Computed values

When In2GaAlAs4 in P-4m2 is calculated with PET-OMat-S+D3(BJ) (machine-learned potential), the volume is 25.6 Å³/atom.

When HTT lanthanum cuprate is calculated with PBEsol, the formation energy is -2.68 eV/atom.

When ordered Zr0.5Ti0.5O2 in Cm (-1.2% biaxial strain in the (010) plane) is calculated with PBEsol, the lattice constant a is 12.54 Å, the lattice constant b is 3.895 Å, the lattice constant c is 6.703 Å, the density is 4.306 g/cm³, the mean distance to the nearest neighbour is 1.902 Å and the shortest distance from Ti to its first shell of neighbours is 1.764 Å. Measurements on unstrained Zr0.5Ti0.5O2 (orthorhombic, Pbcn) find a density of 5.15 g/cm³ (theoretical density from unit cell).

When 2H-SnS2 in P-3m1 (-3.6% uniaxial strain along [1-100], other dimensions held) is calculated with HSE06@PBE, the theoretical smallest direct gap is 2.696 eV. In experiments on unstrained SnS2 (CdI2 type, P-3m1), the smallest direct gap is 2.88 eV (single crystal, forbidden direct transitions, optical absorption).